DFT results

With PET-MAD-S 1.6 (machine-learned potential), we obtain for hexagonal SrMgAl4 in P6/mmm (-2% uniaxial strain along [11-20]) (remark: without LO-TO splitting) a highest zone-center phonon frequency of 333 cm⁻¹.
With r2SCAN, we obtain for monoclinic ScBiO3 in Cc (+1.5% biaxial strain in the (100) plane) (remark: without LO-TO splitting) a highest zone-center phonon frequency of 648 cm⁻¹.
Calculations on orthorhombic Sn3Se4 in Pbam (on the lattice of Pb3Se4) with PBEsol (remark: without LO-TO splitting) yield a highest zone-center phonon frequency of 191 cm⁻¹.
With PET-MAD-S 1.6+D3(BJ) (machine-learned potential), we obtain for Ca3SeC3 in Cmmm (+1% uniaxial strain along [010]) (remark: without LO-TO splitting) a highest zone-center phonon frequency of 1682 cm⁻¹.